Simulation summary

MgGaAlS4 (magnesium gallium aluminum sulfide) (No. 82) was studied in DFT-HSE06, where its calculated energy gap equals 4.23 eV.
Within r²SCAN+rVV10, Bi6TaO12 (bismuth tantalum oxide) (No. 148) is found to have a modulus of rigidity (G) of 29 GPa and a Young modulus of 78 GPa.